Computed values

compound	space group	system	functional	remark	result
unimolecular decomposition of the isolated SiCl2(CO) cation to SiCl2 + CO⁺	-	-	ωB97M-V//ωB97X-D3(BJ)	not checked against measurements	D(0 K) 5.44 eV
diamond-cubic Ge	Fd-3m	substitutional Mn, total spin moment of 3 μB in the 0 charge state and 4 μB in the -1 charge state	DFT-HSE06	may be a broken-symmetry spin state	generalized coordinate change ΔQ, charge states 0/-1 2.07 amu^½ Å; max. atomic displacement, 0/-1 0.07 Å
CF2 adsorbed on fluorinated rutile TiO2(110), with 5.2 terminal F and 5.2 bridging F per nm²	-	coverage 0.87 per nm², intact	r2SCAN+rVV10	not checked against measurements; depends on the slab's thickness; the surface is metastable, as it has a lower form; at best metastable, as a reacted form is lower in r2SCAN+rVV10	adsorption energy (negative if bound) -0.33 eV
zinc blende GaP	F-43m	O substitutional on P	DFT-r2SCAN	-	nearest-neighbour O–Ga distance, charge state 0 2.12 Å; O off-site displacement, q = 0 0.07 Å; nearest-neighbour O–Ga distance, charge state -1 2.08 Å; O off-site displacement, q = -1 0.10 Å
gas-phase reaction Sn(iPr)(NMe2)3 + NH3 → Sn(NH2)(NMe2)3 + C3H8	-	-	CCSD(T)//PBE0-D3(BJ)	not checked against measurements; the barrier from the reactants' complex may be much higher	one-step activation enthalpy at 298 K relative to the separated reactants 172.3 kJ/mol
the reaction Ir(acac)(CO)2* → Ir(CH3C(O)CC(CH3)O)(CO)2* + H* on Ir(111) precovered with 6.2 CH3 per nm²	-	1.61 nm² cell, acac: acetylacetonate	harmonic transition-state theory on RPBE//rev-vdW-DF2	the barrier may be too high, as the path starts above the reactants' lowest state; may be too fast, as any rise to the separated fragments isn't counted; the reactant is unbound in this method, so this means little	log10 of the rate constant of the forward reaction in s⁻¹ at 200 °C -18.8; log10 of the rate constant of the forward reaction in s⁻¹ at 300 °C -13.5; log10 of the rate constant of the forward reaction in s⁻¹ at 400 °C -9.7
HCl* dissociation into Cl* and H* on N-precovered, Si-terminated tetragonal MoSi2(112) (9.7 N/nm²)	-	in-plane cell area 1.24 nm²	RPBE//rev-vdW-DF2	not checked against measurements; the surface itself rearranges; an adsorbed state may be short-lived; only a state on top of the layer, and a chemisorbed one may have been missed; the layer rearranges into a lower form than its reference; the layer has a lower arrangement that the search missed; may include a further rebuilding of the surface	reaction energy E_rxn, non-interacting separate adsorbates -1.91 eV
a-InGaZnO (In:Ga:Zn = 1:2:1)	-	O atom (bonded to 2 Ga and 1 Zn; 2.61 Å from the defect) at interstitial H (charge -1; as a hydroxyl; nearest metals Zn at 2.3 Å, Ga at 2.4 Å, Zn at 2.9 Å, In at 2.9 Å and Ga at 3.0 Å)	DFT-r2SCAN	such values missed their lab check; a learned potential made the glass; metals trap two of the electrons, and in HSE06 such forms are almost never as stable as charge +1; includes a lasting rearrangement of the glass	¹⁷O C_Q 5.15 MHz; quadrupolar asymmetry parameter ηQ 0.36